Crystal & Method & Remark & Adatom jump rate per path on the terrace at 25 °C [s⁻¹] & Adatom jump rate per path on the terrace at 100 °C [s⁻¹] & Adatom jump rate per path on the terrace at 250 °C [s⁻¹] & Adatom jump rate per path on the terrace at 400 °C [s⁻¹] \\
\hline
isolated Ag adatom at the A step of stepped Zn(0001) (square microfacet) & transition-state theory on r2SCAN+rVV10 & this method missed its lab check on barriers; only a scale, as the barrier is under 3 kT & 1.3e+12 & 1.3e+12 & 1.3e+12 & 1.3e+12 \\
single Au adatom at a densely packed step edge of Ir(100) & transition-state theory on PBEsol with r2SCAN+rVV10's prefactor & the same calculation in r2SCAN+rVV10 missed its lab check on barriers & 27 & 4000 & 1.2e+06 & 2.9e+07 \\